Calculated properties

formula & symmetry & method & result \\
\hline
Ce$_2$SnO$_2$ & I4/mmm & r2SCAN & volume 21.5 Å^3/atom \\
TeS$_7$Cl$_2$ & Pnma & r²SCAN+rVV10 & formation energy from the elements -0.21 eV atom⁻¹ \\
2H delafossite copper gallium oxide & - & r²SCAN shifted to the HSE06 gap & n(0) 2.13; optical permittivity ε$_{opt}$ 4.55; refractive index at 589 nm 2.21; static electronic birefringence 0.223; optical anisotropy Δn (589 nm) 0.274; E$_{onset}$ (direct absorption, α = 1/μm) 4.35 eV \\
C17H11Cl2N3O & P-1 & r²SCAN+rVV10 & electron mass 19° off the [10$\bar{1}$] direction 2.0 mₑ; effective electron mass at 20° to the b* axis 11 mₑ; electron mass 27° off the [101] direction 49 mₑ \\